Sn₃Pb₃Si₂ (tin lead silicide) (P3m1) (-1% uniaxial strain along [1-100]) was studied in DFT (PBE), where its lattice constant a equals 4.560 Å, its lattice constant c equals 15.23 Å, its density equals 6.216 g/cm³, its mean distance to the nearest neighbour equals 2.762 Å, its shortest distance from Si to its first shell of neighbours equals 2.655 Å and its longest distance from Si to its first shell of neighbours equals 2.780 Å. Within DFT (PBEsol), Pb2ZrTiO6 (Pmm2) (-0.8% biaxial strain in the (001) plane) is found to have a lattice constant a of 3.980 Å, a lattice constant b of 7.877 Å, a lattice constant c of 4.323 Å, a density of 7.959 g/cm³, a mean distance to the nearest neighbour of 2.031 Å and a shortest distance from Pb to its first shell of neighbours of 2.474 Å.